Computed values

NBN on Rh(111); rev-vdW-DF2; shortest bond from adsorbate N to surface Rh: 2.02 Å; shortest bond from adsorbate B to surface Rh: 2.10 Å; longest N-B bond length within the adsorbate: 1.41 Å